{"formula": "cubic double perovskite strontium aluminum tantalate", "xc": "r²SCAN", "shear modulus μ [GPa]": 119, "Young's modulus of elasticity [GPa]": 296}
{"formula": "Sn2PBr", "sg": "No. 166", "xc": "r²SCAN+rVV10", "shear modulus μ [GPa]": 20, "Young's modulus of elasticity [GPa]": 53}
{"formula": "FeAl8Mo7O24", "sg": "Cm", "xc": "r²SCAN+U", "shear modulus μ [GPa]": 63, "Young's modulus of elasticity [GPa]": 163}
{"formula": "Ga2Mn5B2", "sg": "No. 64", "xc": "r²SCAN", "shear modulus μ [GPa]": 78, "Young's modulus of elasticity [GPa]": 193}
{"formula": "PtRhAs4", "sg": "No. 14", "xc": "r²SCAN", "shear modulus μ [GPa]": 53, "Young's modulus of elasticity [GPa]": 142}
{"formula": "TiThO4", "sg": "No. 88", "xc": "r²SCAN", "shear modulus μ [GPa]": 45, "Young's modulus of elasticity [GPa]": 124}
{"formula": "Cs8NbMo3O16", "sg": "P-1", "xc": "r²SCAN+U", "shear modulus μ [GPa]": 9, "Young's modulus of elasticity [GPa]": 24}
{"formula": "IrWSi", "sg": "No. 62", "xc": "r²SCAN", "shear modulus μ [GPa]": 127, "Young's modulus of elasticity [GPa]": 334}
{"formula": "AuCu7GdLa23O48", "sg": "No. 8", "xc": "r²SCAN+U", "shear modulus μ [GPa]": 53, "Young's modulus of elasticity [GPa]": 139}
{"formula": "ordered BaGe1.5Si0.5", "sg": "No. 164", "xc": "r²SCAN+rVV10", "shear modulus μ [GPa]": 35, "Young's modulus of elasticity [GPa]": 85}
{"formula": "PbInPdCa", "sg": "No. 36", "xc": "r²SCAN", "shear modulus μ [GPa]": 26, "Young's modulus of elasticity [GPa]": 69}
{"formula": "NaAg2SbO4", "sg": "P4122", "xc": "r²SCAN", "shear modulus μ [GPa]": 32, "Young's modulus of elasticity [GPa]": 85}
{"formula": "Ta2Te2O11", "sg": "No. 15", "xc": "r²SCAN", "shear modulus μ [GPa]": 98, "Young's modulus of elasticity [GPa]": 232}
{"formula": "Al2In2CuF15", "sg": "No. 2", "xc": "r²SCAN+rVV10", "shear modulus μ [GPa]": 42, "Young's modulus of elasticity [GPa]": 96}
{"formula": "magnesium aluminate", "sg": "No. 63", "measured": "MgAl2O4 (spinel, Fd-3m): shear modulus 104 GPa (ceramic, hot-pressed, theoretically dense), Young's modulus 240 GPa (ceramic, sintered, about 5% porosity)", "xc": "r²SCAN", "shear modulus μ [GPa]": 134, "Young's modulus of elasticity [GPa]": 334}
{"formula": "MnCsN2", "sg": "No. 64", "xc": "r²SCAN", "shear modulus μ [GPa]": 19, "Young's modulus of elasticity [GPa]": 49}